Calculated properties

compound; symmetry; method; calculated energy band gap [eV]
ZnNi5; No. 191; hybrid DFT (HSE06); 0.00